- Ru₂W₃NbC₃ (space group P3m1, #156): DFT-PBEsol E_f 0.06 eV per atom
- FeSc₃O (space group Pm3̄m, #221): r²SCAN+rVV10 E_f -1.29 eV per atom
- In₂Zn₃PdZr₂ (space group P4̄m2, #115): DFT-r2SCAN E_f -0.29 eV per atom
- V2Pt3 (space group I4/mmm): MACE-MPA-0 (machine-learned potential) E_f -0.53 eV per atom
- Y2OS2 (space group Ibam): mBEEF E_f -2.89 eV per atom
- PbIn₄Ge₃Te₄ (space group Cm, #8): r²SCAN+rVV10 E_f -0.23 eV per atom
- Zn₂MgSrH₄F₄ (space group Cmmm, #65): mBEEF (remark: doubtful: it includes the strain energy of another functional's geometry) E_f -1.64 eV per atom
- BiPTe₂S (space group P2/m, #10): PET-MAD-S 1.6+D3(BJ) (machine-learned potential) E_f -0.09 eV per atom
- Mo₃N (space group P6₃22, #182): DFT (LDA) E_f -0.43 eV per atom
- Al₆ZrHf₂ (space group P6/mmm, #191): PET-OMat-S (machine-learned potential) E_f -0.37 eV per atom
- ordered Mg₀.₂₅Cd₀.₇₅ZnZr (space group I4mm, #107): DFT-PBEsol E_f -0.13 eV per atom
- V₃HfO₈ (space group Immm, #71): DFT-PBEsol E_f -2.64 eV per atom